Calculated properties

ωB97M-V//r2SCAN+rVV10 predicts that the reaction GeH4(g) + Cl* → H* + GeH3Cl(g) (exchange with a surface group; the two bonds swap partners) at a surface Si atom on Cl-covered Si(001)-2×1, strained by +1.5% in its plane (2.44 nm² cell) (remark: not checked against measurements) has an adsorption energy before reaction (negative if bound) of -0.16 eV, a reaction energy (from the separated reactants to the separated products) of 0.25 eV, a reaction energy (from the separated reactants to the adsorbed products, before desorption) of 0.00 eV and a desorption energy of the gaseous product of 0.25 eV.